Compound; Case; Theory; Remark; Adsorption energy for molecular (undissociated) adsorption, negative if favourable [eV]
amorphous HfO2 with 6.7 OH per nm²; "(cyclopentadienyl)tris(dimethylamido)hafnium adsorbed on a full inhibitor layer of trimethoxy(propyl)silane (bound by Si(nPr)(OMe)3 + H* → SiC5H13O2* + CH4O; 2.5 per nm²), 1.19 nm² cell"; optB88-vdW//r²SCAN+rVV10; "not checked against measurements; one patch of a glass that a learned potential made"; -0.93
bare Ru(0001); "bis(cyclopentadienyl)dimethylhafnium adsorbed on a full inhibitor layer of pyridine (bound by pyridine → pyridine*; 2.5 per nm²), less one molecule per cell,, 1.57 nm² cell"; r²SCAN+rVV10; not checked against measurements; -1.62
pristine Si–Co–Si trilayer-terminated CoSi2(111); MoO2Cl2 adsorbed, 1.10 nm² supercell; RPBE//r²SCAN+rVV10; "not checked against measurements; the adsorbed molecule has a nearly broken bond"; -1.15
bare TiN(100); pentanenitrile adsorbed, 1.16 nm² cell; RPBE//r²SCAN+rVV10; not checked against measurements; 0.04
hydroxylated monoclinic ZrO2(-111) facet bearing 4.5 bridging OH groups per square nanometer; "HfCl4 adsorbed on a full inhibitor layer of ethanol (bound by EtOH + OH* → C2H5O* + H2O; 4.5 per nm²), 1.33 nm² supercell"; r²SCAN+rVV10; not checked against measurements; -0.45
clean W(110) surface; "H2O adsorbed on a full inhibitor layer of (dimethylamino)trimethylsilane (bound by SiMe3(NMe2) → SiC5H14N* + ½ H2; 2.0 per nm²), 1.48 nm² supercell"; RPBE//r²SCAN+rVV10; r2SCAN+rVV10 missed its lab check on layers' densities and losses; 0.36
clean Cu(111) surface; "tricarbonyl(trimethylenemethane)ruthenium adsorbed on a full inhibitor layer of hexafluoroacetylacetone (enol) (bound by Hhfac → C5HO2F6* + ½ H2; 2.7 per nm²), less one molecule per cell,, 1.48 nm² supercell"; r²SCAN+rVV10; "not checked against measurements; the inhibitors move aside, over an unknown barrier"; -1.28
germanium (100) surface, 2×1 dimer reconstruction, with one hydrogen atom on each dimer atom; butanethiol adsorbed, 1.28 nm² supercell; r²SCAN+rVV10; not checked against measurements; -0.39
a-Si3N4 with 4.3 NH2/nm² and 4.3 NH/nm²; "RuO4 adsorbed on a full inhibitor layer of pivalic acid (bound by tBuCOOH + NH2* → C5H9O2* + NH3; 3.4 per nm²), less one molecule per cell,, 1.16 nm² supercell"; HSE06-D3(BJ)//r²SCAN+rVV10; "not checked against measurements; one patch of a glass that a learned potential made; the slab has a lower form"; -0.68
amorphous WO3, OH coverage 4.1 nm⁻² (native WOx model); pyridine adsorbed, 1.46 nm² supercell; rev-vdW-DF2//r²SCAN+rVV10; "not checked against measurements; one patch of a glass that a learned potential made"; -1.10
amorphous SiO2 with 4.1×10¹⁴ OH/cm²; "WCl5 adsorbed on a full inhibitor layer of (dimethylamino)trimethylsilane (bound by SiMe3(NMe2) + H* → SiC3H9* + C2H7N; 2.8 per nm²), 1.45 nm² supercell"; rev-vdW-DF2//r²SCAN+rVV10; "not checked against measurements; one patch of a glass that a learned potential made; the slab has a lower form"; -0.45
Cu2O(100) with 5.6 bridging OH per nm² (a model of copper's native oxide); "tricarbonyl(trimethylenemethane)ruthenium adsorbed on a full inhibitor layer of (dimethylamino)trimethylsilane (bound by SiMe3(NMe2) + H* → SiC3H9* + C2H7N; 2.8 per nm²), 1.43 nm² cell"; HSE06-D3(BJ)//r²SCAN+rVV10; not checked against measurements; -0.38
silicon (100) surface, 2×1 dimer reconstruction, with one chlorine atom on each dimer atom; (tert-butyl)phosphine adsorbed, 1.18 nm² supercell; optB88-vdW//r²SCAN+rVV10; not checked against measurements; -0.39
clean Mo(110) surface; pivalic acid adsorbed, 1.12 nm² supercell; optB88-vdW//r²SCAN+rVV10; not checked against measurements; -1.94
AlN(0001), with NH2 on three in four of the top Al atoms and NH3 on the rest; tetrakis(tert-butoxo)hafnium adsorbed, 1.00 nm² cell; rev-vdW-DF2//r²SCAN+rVV10; "not checked against measurements; crowded by its periodic images; the polar slab has an unscreened field"; -0.99
amorphous Al2O3 with 7.2 OH per nm²; "MoCl5 adsorbed on a full inhibitor layer of butanoic acid (bound by nPrCOOH + OH* → C4H7O2* + H2O; 4.5 per nm²), 1.11 nm² cell"; HSE06-D3(BJ)//r²SCAN+rVV10; "not checked against measurements; one patch of a glass that a learned potential made; the slab has a lower form"; -0.58
amorphous InGaZnO4 with 6.9×10¹⁴ OH/cm²; "MoO2Cl2 adsorbed on a full inhibitor layer of (dimethylamino)trimethylsilane (bound by SiMe3(NMe2) + H* → SiC3H9* + C2H7N; 3.4 per nm²), 1.16 nm² supercell"; optB88-vdW//r²SCAN+rVV10; "not checked against measurements; one patch of a glass that a learned potential made; the slab has a lower form"; -0.41
amorphous Ta2O5 with 4.7×10¹⁴ OH/cm²; "tetrakis(dimethylamido)hafnium adsorbed on a full inhibitor layer of ethanol (bound by EtOH + OH* → C2H5O* + H2O; 4.7 per nm²), less one molecule per cell,, 1.27 nm² supercell"; HSE06-D3(BJ)//r²SCAN+rVV10; "not checked against measurements; one patch of a glass that a learned potential made; the slab has a lower form"; -1.91
amorphous TiO2 with 4.1×10¹⁴ OH/cm²; "HfCl4 adsorbed on a full inhibitor layer of butylphosphonic acid (bound by BuPO3H2 + OH* → PC4H10O3* + H2O; 3.4 per nm²), less one molecule per cell,, 1.46 nm² supercell"; r²SCAN+rVV10; "not checked against measurements; a better pose may have been missed; one patch of a glass that a learned potential made; the reference layer relaxed to a lower form"; -1.36